Computed values

compound	system	functional	remark	harmonic vibrational frequency [cm⁻¹]
SiO$_2$(101) (α-cristobalite, 4.9 single silanols/nm²)	band of the O-H stretch of hydrogen-bonded OH bonded to Al and Si (one mode per cell) at the reacting site after the step O-SiMe3* + AlMe3 → O-AlMe2* + SiMe4 (earlier: SiMe3(NMe2) binds at O-H and loses NMe2 as HNMe2), simulation cell of 1.6 nm²	rev-vdW-DF2	such values missed their lab check in r2SCAN+rVV10; the product may have lower forms	3376